DD-RSH-CAM predicts that Ba-site Pd in rhombohedral BaTiO₃ has a nearest-neighbour distance d_NN of Pd (neighbour: O), charge +2 of 1.85 Å, a Δr(Pd) from the lattice site, q = +2 of 1.07 Å, a nearest-neighbour distance d_NN of Pd (neighbour: O), charge +1 of 1.91 Å, a Δr(Pd) from the lattice site, q = +1 of 1.35 Å, a nearest-neighbour distance d_NN of Pd (neighbour: O), charge 0 of 2.02 Å and a Δr(Pd) from the lattice site, q = 0 of 1.50 Å.